First-principles data

Fe₂Ba₃O₆ (space group I4/mmm) by r²SCAN+U → shear modulus μ 49 GPa, Young's modulus (Y) 127 GPa
PbTl₄Te₃ (space group I4/mcm) by r²SCAN+rVV10 → shear modulus μ 18 GPa, Young's modulus (Y) 46 GPa
Ga₂Rh₃Mg (space group P-3m1) by r2SCAN → shear modulus μ 95 GPa, Young's modulus (Y) 243 GPa
AlMgRb₂Ge₂ (space group Pccm) by r2SCAN → shear modulus μ 14 GPa, Young's modulus (Y) 35 GPa
Ni₂Fe₃Si₃ (space group P6₃/mcm) by r2SCAN → shear modulus μ 86 GPa, Young's modulus (Y) 224 GPa
MgNa₂Cl₄ (space group Fd-3m) by r²SCAN+rVV10 → shear modulus μ 11 GPa, Young's modulus (Y) 30 GPa
ZnReSiO2N2 (space group P-4m2) by r2SCAN → shear modulus μ 101 GPa, Young's modulus (Y) 267 GPa
Ti₅KO₄Te₂ (space group P4/mmm) by PBEsol → shear modulus μ 32 GPa, Young's modulus (Y) 84 GPa
trirutile Fe₂TeO₆ by r2SCAN → shear modulus μ 98 GPa, Young's modulus (Y) 252 GPa
Cr₄C₃ (space group Cmmm) by r2SCAN → shear modulus μ 144 GPa, Young's modulus (Y) 347 GPa
Hf₄P₃N₂ (space group P6₃/mmc) by r2SCAN → shear modulus μ 87 GPa, Young's modulus (Y) 221 GPa
Cu8NiIn7Te16 (space group P-4) by r2SCAN → shear modulus μ 20 GPa, Young's modulus (Y) 54 GPa